DFT results

With HSE06 on r2SCAN geometries, we obtain for an In atom (bonded to 5 O; 3.77 Å from the defect) (the lower in coupling of 2 such) at interstitial H (charge -1; as H on metal; nearest metals Ga at 1.6 Å, In at 2.0 Å, Zn at 3.0 Å, Ga at 3.1 Å and In at 3.5 Å) in amorphous multicomponent oxide with In, Ga and Zn cations in a mole ratio of 2:3:1 (remark: such values missed their lab check, which had only other elements; a learned potential made the glass; usually not the lowest form at this charge; includes a lasting rearrangement of the glass) a quadrupole coupling C_Q of ¹¹⁵In of -168 MHz.
Calculations on an In atom (bonded to 5 O; 3.96 Å from the defect) at an O vacancy holding one H (charge +1; as H on metal; the missing O was bonded to 2 In and 1 Ga; nearest metals Ga at 2.0 Å, In at 2.3 Å, In at 2.7 Å, Zn at 3.7 Å and Ga at 3.8 Å) in amorphous multicomponent oxide with In, Ga and Zn cations in a mole ratio of 10:1:1 with r2SCAN meta-GGA (remark: such values missed their lab check, which had only other elements; a learned potential made the glass; the sign means little, as η is near 1) yield a quadrupole coupling C_Q of ¹¹⁵In of 197 MHz and a field-gradient asymmetry η of 0.98.
With harmonic transition-state theory on optB88-vdW//rev-vdW-DF2, we obtain for the reaction Ru(Me-amd)2(CO)2* → Ru(Me-amd)2(CO)* + CO* on Ru(10-15) precovered with 1.8 Me-amd per nm² (1.69 nm² cell, Me-amd: N,N'-dimethylacetamidinate) (remark: the same calculation in rev-vdW-DF2 missed its lab check on clean surfaces' barriers; may be too fast, as any rise to the separated fragments isn't counted) a log10 of the forward rate constant in s⁻¹ (200 °C) of 6.6, a log10 of the forward rate constant in s⁻¹ (300 °C) of 7.7 and a log10 of the forward rate constant in s⁻¹ (400 °C) of 8.4.
With HSE06 on r2SCAN geometries, we obtain for an O atom (bonded to 2 In and 2 Zn; 2.88 Å from the defect) at an O vacancy (charge +2; the missing O was bonded to 1 In and 3 Zn; nearest metals Zn at 2.1 Å, Zn at 2.3 Å, In at 2.6 Å, Zn at 2.9 Å and Zn at 2.9 Å) in amorphous In-Zn mixed oxide with a molar In-to-Zn ratio of 1:2 (remark: such values missed their lab check; a learned potential made the glass; the sign means little, as η is near 1) a quadrupole coupling C_Q of ¹⁷O of 2.00 MHz.
With B3LYP-D4/C-PCM, we obtain for the cleavage of the In–O bond by H₂O₂ (O–O bond retained) in water for the In(OH)₂(H₂O)-OIn(OH)₂(H₂O) cluster model of In₂O₃ (extra explicit waters: 3, etchant: 1 M, path: new group binds to the metal first) (remark: this method missed its lab check; the metal has fewer neighbors than in many solids, so may react far more easily than its film; the metal may hold too few waters; ωB97M-V's barriers on metals are below measured ones; forms with a further bridge, which can be much lower, were left out) a Gibbs energy rise at 25 °C (between the two points that set ωB97M-V's barrier) of 32.9 kJ/mol.
Calculations on an O atom (bonded to 2 In and 1 Ga; to 2 In and 2 Ga without the defect; 1.69 Å from the defect) at an O vacancy (charge +2; the missing O was bonded to 2 In and 1 Ga; nearest metals In at 1.9 Å, In at 2.3 Å, Ga at 2.6 Å, Ga at 3.1 Å and In at 3.2 Å) in amorphous In-Ga mixed oxide with a molar In-to-Ga ratio of 1:1 with HSE06 on r2SCAN geometries (remark: such values missed their lab check; a learned potential made the glass) yield a quadrupole coupling C_Q of ¹⁷O of -1.66 MHz.
With PBEsol ΔSCF on r2SCAN+rVV10 geometries, we obtain for a P atom (bonded to 3 O and C) of intact adsorbed BuPO3H2 on bare (111)-oriented copper surface (adsorption density 0.67 nm⁻²) (remark: its lab check passed, but had no case like this) a core-level P 2p3/2 binding energy (from the Fermi level, calibrated to one measured line) of 133.53 eV.
With BEEF-vdW on rescaled rev-vdW-DF2 geometries, we obtain for Ru in place of one Mo atom 2.3 Å below the Mo/Si-terminated tetragonal MoSi2(110) surface (remark: the same calculation in rev-vdW-DF2 missed its lab check on pure metals) a substitution energy (Ru taken from solid Ru, Mo returned to solid Mo) of 0.15 eV and a segregation energy (from the like site 4.6 Å deep, negative if this site is favored) of -0.22 eV.
Calculations on the reaction O-H* + O-GeH3* → (O)2GeH2* + H2 (later ligand exchange; following O-H* + Ge2H6 → O-GeH3* + GeH4; the grafted Ge is bonded to one O of the surface; GeH3 = germyl) on amorphous SiO₂ with 4.1×10¹⁴ OH/cm² (cell cross-section 1.45 nm² parallel to the surface) with r2SCAN+rVV10 (remark: one patch of a glass that a learned potential made) yield a H-H distance at the transition state (a bond that the reaction forms) of 0.90 Å, a Ge-O distance at the transition state (a bond that the reaction forms) of 2.15 Å, a O-H distance at the transition state (a bond that the reaction breaks) of 1.41 Å, a Ge-H distance at the transition state (a bond that the reaction breaks) of 1.82 Å and a lower bound on the transition state's imaginary frequency of 1011 cm-1.
Calculations on a palladium substitutional (Pd_C) in cubic diamond (carbon) (charge -2, spin 1, about C3v symmetry, nucleus: C with 3 C at 1.47 to 1.49 Å and 1 Pd at 1.88 Å, 1.88 Å from the atom with the most spin, mean of 3 alike) with DD-PBE0 on HSE06 geometries yield an isotropic ¹³C hyperfine coupling a of 15.1 MHz, an axial ¹³C hyperfine coupling b (A∥ = a + 2b) of 15.5 MHz and a net spin on the atom (in its Voronoi cell) of 0.252 electrons.
With r2SCAN on r2SCAN+rVV10 geometries, we obtain for a Ti atom (bonded to 4 O, and to O of the surface) of intact adsorbed Ti(OMe)4 on hydroxylated monoclinic HfO2(-111), with 2.3 terminal OH and 2.3 bridging OH per nm² (coverage 0.76 per nm²) (remark: a bond of the surface opens) a Bader charge of Ti (ground state) of 2.27 e.
With rev-vdW-DF2, we obtain for CpZrCl3(ads) + AlCl₃(ads) → CpZrCl2(ads) + AlCl₄(ads) on Al-terminated D0_23 ZrAl₃(110) (remark: further bonds break past the saddle) a Zr-Cl distance in the transition state (breaking bond) of 3.12 Å, a Cl-Al distance in the transition state (forming bond) of 2.54 Å, a magnitude of the transition state's imaginary frequency (rigid slab) of 82 cm-1, a net Bader charge on the adsorbate in the transition state of -2.46 e and a zero-point correction to the forward barrier of -0.01 eV.
Calculations on an O atom (bonded to 3 Ga; 2.77 Å from the defect) at an O vacancy holding one H (charge -1; as H on metal; the missing O was bonded to 1 In, 1 Ga and 1 Zn; nearest metals Ga at 1.7 Å, In at 2.0 Å, Zn at 2.2 Å, Ga at 3.2 Å and Ga at 3.7 Å) in amorphous multicomponent oxide with In, Ga and Zn cations in a mole ratio of 1:4:1 with LAK on r2SCAN geometries (remark: such values missed their lab check; a learned potential made the glass; metals trap two of the electrons, and in HSE06 such forms are almost never as stable as charge +1) yield a quadrupole coupling C_Q of ¹⁷O of 5.36 MHz.
Calculations on the open step (edge ∥ [112̄]) on the (111) surface (Ti termination) of titanium nitride (TiN) [Fm3̄m] (monolayer-high unreconstructed step from the (243) vicinal surface, terrace width 8.9 Å, second most stable edge termination in PBEsol for μ midway between the elemental limits, lowest-coordinated edge atom Ti (CN 2), stoichiometric) with RPBE on rescaled PBEsol geometries (remark: the same calculation in r2SCAN+rVV10 missed its lab check; the unreconstructed terrace may be unstable against steps) yield a step formation energy per period of 458 meV and a step formation energy per length of 87.3 meV/Å.
With r2SCAN+rVV10//rev-vdW-DF2, we obtain for Mo(CH2CHCH2)Cp(CO)2 adsorbed on Mo(110) precovered with 9.1 CO per nm² (1.75 nm² of surface per periodic cell) (remark: the same calculation in rev-vdW-DF2 missed its lab check on clean surfaces; it may split as it lands) a change in adsorption energy from the clean surface (positive if weaker) of 2.35 eV.
Calculations on an O vacancy in the interfacial region of orthorhombic HfO₂(100) on amorphous SiO₂ (o-HfO₂, d = 5.7 Å from interface 2, 3 Hf neighbours) with TASK (remark: one site in one model; shallow levels aren't counted; a nearby site is lower; a lower state of another sort isn't counted) yield a stable charge with the Fermi level at the VBM of orthorhombic HfO2 of 2 e and a stable charge with the Fermi level at the CBM of orthorhombic HfO2 of -2 e.
Calculations on a surface Ta atom (bonded to 10 Ta, and to O of the adsorbate; 0.1 Å above the adsorbate-free surface's top heavy atom; one of 3 alike) beside reacted CO2 (split into CO (on Ta) and O (on Ta)) on bare (110)-oriented tantalum surface (adsorption density 0.81 nm⁻²) with r2SCAN on r2SCAN+rVV10 geometries (remark: other products may be lower) yield a Bader charge of Ta (ground state) of 0.31 e and a Bader charge of Ta (with the core hole, counting its charge) of -0.36 e.
With TASK, we obtain for interstitial H near the Si(001)/Al₂O₃ interface (0.2 Å into the amorphous Al2O3 from interface 1, the upper (001) face of Si against Al2O3, bonded to 1 O at charge +1, bonded to 1 Si at charge -1) (remark: one site in one model; includes a wider rearrangement of the stack; its rebonding leaves an atom further out short of a bond; not converged with the cell's size; its depth differs with its charge; the same calculation in HSE06 missed its lab check) an effective correlation energy U (charge 0) of -0.20 eV.
With ωB97M-V/C-PCM//B3LYP-D4, we obtain for the breaking of the Zr-O bond in a cluster model of ZrO₂, Zr(OH)₃-OZr(OH)₃, on reaction with H₃PO₄ in the aqueous phase (no further explicit waters, etchant at 1 mol/L, a path on which the metal first binds the new group) (remark: this method missed its lab check; in ωB97M-V/SMD it lies below a neighboring minimum, so is no barrier from that side; includes the metal's uptake of water; the metal may hold too few waters; forms with a further bridge, which can be much lower, were left out) a Gibbs energy of the first transition state relative to the separated reactants (Zr-O forms, 25 °C) of -14.8 kJ/mol and a Gibbs energy of the second transition state relative to the separated reactants (H transfer, 25 °C) of -16.8 kJ/mol.
Calculations on the gas-phase reaction Ir[MeC(NMe)2](CO)₂ + Cl → Ir(CH₃NC(CH₂)NCH₃)(CO)₂ + HCl (Me-amd: N,N'-dimethylacetamidinate) with ωB97X-D3(BJ) yield a reaction entropy at 298 K and 1 bar of 19.4 J/(mol K) and a zero-point contribution to the reaction enthalpy of -17.6 kJ/mol.
With r2SCAN+rVV10, we obtain for the reaction B-O + H2 → B-H + H-O of one molecule with one B-O bond in borosilicate glass with four B to 15 Si (modelled as Si30B8O72) (at one 1.36 Å bond picked as typical, with the attacked B bonded to 3 O, and the leaving O to 1 B and 1 Si at an angle of 149° to the bond, in the product) (remark: the glass is a bond-switching model) a distance from the attacked B to the leaving O of 2.28 Å, a distance from the attacked B to the molecule's attacking H of 1.20 Å, a distance from the molecule's attacking H to the transferred H of 2.66 Å and a distance from the leaving O to the transferred H of 0.97 Å.
Calculations on Hf₀.₇₅Zr₀.₂₅O₂ + 3.12 at.% Sr (cation basis), orthorhombic Pbca, antipolar, with 1.56% of O sites empty to balance the dopant charge (zero stress, one Hf₂₃Zr₈SrO₆₃ special quasirandom structure (SQS)) with r2SCAN+rVV10 (remark: not checked against measurements) yield an energy relative to the polar Pca21 phase of -19.7 meV per formula unit.
With DD-RSH-CAM, we obtain for a gold interstitial (Auᵢ) in orthorhombic antimony trisulfide (remark: a lower state may be missing; a further charge may be stable; this method missed its lab check) a lowest stable charge of -1 e.
Calculations on the reaction Cl(g) + H* → HCl(g) (abstraction by a radical) at a surface C atom on H-covered 2×1 reconstruction of diamond(001) (cell cross-section 1.01 nm² parallel to the surface) with RPBE//r2SCAN+rVV10 (remark: not checked against measurements) yield an adsorption energy before reaction (negative if bound) of -0.71 eV and a reaction energy (from the separated reactants to the separated products) of -0.05 eV.